Calculated properties

formula  space group  system  method  wavenumber of the lowest-lying optical phonon at the Brillouin zone centre (negative if imaginary) [cm-1]
tetragonal CGe4Si  I-4m2, No. 119  under 3 GPa  HISS  95.83